DFT results

Crystal	Symmetry	Case	Theory	Near-Fermi-level density of states (DOS, window half-width ≈ 0.4 eV) [states/eV per atom]
ZnCuLa4	P4/mmm, tetragonal	neutral La antisite on the Cu site, cell size N_atoms = 24	r²SCAN	1.124